The (100) surface of tetragonal Au1 Cu2 S4 Si1 in I-42m (8.0 Å thick film) was studied in r²SCAN, where its surface energy equals 0.5 J/m².

Within HSEsol, the (010) surface of CuIn3 in P21/m (15.8 Å film) (remark: doubtful: it includes the strain energy of another functional's geometry) is found to have a surface energy of 0.8 J/m².